According to LDA, the (110) surface of MnFe2Ni (space group P4/mmm) (3.4 Å film) has a surface formation energy of 3.54 J/m2.

At the LDA level, Mg₂CdZnS₃O (space group Pm, #6) shows a ΔHf of -1.37 eV per atom.

According to SCAN, the (111) surface of antifluorite Mg2Ge (space group Fm-3m) (18.4 Å film) (remark: doubtful: it includes the strain energy of another functional's geometry) has a surface formation energy of 0.66 J/m2.

According to PBEsol, the (100) surface plane of Ru₂GeSi (space group P2₁, #4) (4.8 Å film) has a work function Φ of 4.61 eV.

According to PBEsol, In₂GaAlAsP₃ (space group Cm, #8) has a calculated Eg of 0.99 eV.

At the PBEsol level, the (110) surface plane of zinc-blende CdSe (13.2 Å film) (remark: doubtful: it includes the strain energy of another functional's geometry) shows a surface formation energy of 0.34 J/m2.

According to PET-MAD-S 1.6 (machine-learned potential), antimony replacing germanium (Sb_Ge) in WGeSi (space group I4mm, #107) (1 in 9) has a substitutional energy of 1.67 eV.

According to r²SCAN+D4, mercury replacing gallium (Hg_Ga) (site 1 of 4) in InGa₄As₅ (space group R3m, #160) (1 in 16) (remark: doubtful) has a cell spin magnetic moment of 0.481 Bohr magnetons and a largest single-site spin moment (m_max) of 0.045 Bohr magnetons.

At the r2SCAN level, a neutral P vacancy (site 1 of 3) in In3Al2P5 (space group Imm2) (30-atom cell, from the pure elements) (remark: doubtful: it includes the strain energy of another functional's geometry) shows an E_form of 3.17 eV.

At the PET-OMat-S (machine-learned potential) level, RuCoNiSi₆ (space group Imm2, #44) shows an atomic volume of 13.8 A^3/atom.

According to r2SCAN, the (101) surface of C16 Zr2Ni (space group I4/mcm) (10.0 Å film) has a work function Φ of 3.51 eV.

At the r2SCAN level, In substituting for Al in CuPt-ordered GaAlAs2 (space group R3m) (1 in 7) (remark: doubtful: it includes the strain energy of another functional's geometry) shows a substitutional energy of 0.57 eV.

According to rev-vdW-DF2, a neutral tungsten-on-molybdenum antisite defect (W_Mo) in WMoSeTe₃ (space group P3m1, #156) (24-atom cell, from the pure elements) has an E_form of 0.49 eV.

At the MACE-MPA-0 (machine-learned potential) level, GeSi2C2Sn (space group I-4m2) (remark: doubtful: it relaxed to a cell whose proportions differ from the given one's by over 8%) shows a c44 of 58.78 GPa, a ν (Hill average) of 0.321, an empirical Vickers hardness estimate of 7.074 GPa, a longitudinal acoustic velocity (polycrystalline average) of 6.104 km/s, a transverse wave speed cT in a polycrystalline solid of 3.135 km/s and a Debye temperature derived from elastic moduli of 416.9 K.

According to PBEsol, the (110) surface plane of TiMoCoAu (space group P4mm, #99) (9.0 Å film) has a N(E) within ~0.2 eV of EF of 1.204 states/eV per atom.

At the r2SCAN level, Ga substituting for Fe in FeCoSi4 (space group R-3m) (1 in 4) (remark: doubtful: it includes the strain energy of another functional's geometry) shows a substitutional energy of 0.85 eV.

At the PET-MAD-S 1.6 (machine-learned potential) level, the (100) surface plane of rutile HfO₂ (space group P4₂/mnm, #136) (7.3 Å film) shows a surface formation energy of 1.60 J/m2.

According to PBE, Pd4Se (space group P-421c) (remark: doubtful: it includes the strain energy of another functional's geometry) has a ΔHf of -0.13 eV per atom.

According to PBE, NaLiSeS (space group P3m1, #156) has a ΔHf of -0.83 eV per atom.

According to PBE, a neutral germanium-on-lead antisite defect (Ge_Pb) in PbGe (space group F-43m, #216) (32-atom cell) has a N(E) within ~0.4 eV of EF of 0.216 states/eV per atom.

At the LDA level, a neutral gallium-on-indium antisite defect (Ga_In) in InGa₂As₃ (space group Cm, #8) (30-atom cell) shows an average nearest-neighbor outward relaxation at the defect site of -0.134 angstrom and a maximum displacement of a host atom from its unrelaxed position of 0.138 angstrom.

At the PBE level, MgCdZnO₃ (space group P3m1, #156) shows an electron effective mass of 0.17 m₀.

At the rVV10 level, the (001) surface of rock-salt ZrN (space group Fm-3m) (6.8 Å film) shows a N(E) within ~0.2 eV of EF of 0.362 states/eV per atom.

At the LDA level, gold replacing lead (Au_Pb) in PbSeO₃ (space group P2₁/m, #11) (1 in 6) shows a cell spin magnetic moment of 0.991 Bohr magnetons and a largest single-site spin moment (m_max) of 0.456 Bohr magnetons.

At the PBEsol level, indium replacing gold (In_Au) (next to 8 Au and 4 Pt) in PtAu (space group P4/mmm, #123) (1 in 12) (remark: doubtful) shows a substitutional energy of -1.02 eV.

At the PBEsol level, the (11-20) surface of LaYO3 (space group P3m1) (5.7 Å film) shows a surface formation energy of 1.28 J/m2.

At the PBE+D3(BJ) level, neutral hydrogen at an interstitial site (Hᵢ) in Si₃As₄ (space group P-43m, #215) (28-atom cell, Si-rich) (remark: doubtful: it includes the strain energy of another functional's geometry) shows an E_form of 1.30 eV.

According to r2SCAN, nickel replacing copper (Ni_Cu) in InCu₃O₂ (space group R-3m, #166) (1 in 12) (remark: doubtful: it includes the strain energy of another functional's geometry) has a substitutional energy of 0.12 eV.

At the LDA level, the (010) surface of In2GaAs3 (space group Imm2) (12.6 Å film) shows a surface formation energy of 0.67 J/m2.

According to PBEsol, the (010) surface plane of Fe₃Ni₂ (space group Fmmm, #69) (3.8 Å film) has a mean NN distance of 2.364 angstrom, a separation of the film's two opposite outermost atomic planes of 1.851 angstrom and a minimum distance between any two atoms of 2.323 angstrom.

According to PET-OMAD-S (machine-learned potential), PbCdSSe (space group R3m, #160) has a ΔHf of -0.52 eV per atom.

At the PBE level, Hf₂Zr₃TaN₆ (space group P3m1, #156) shows a ΔHf of -1.60 eV per atom.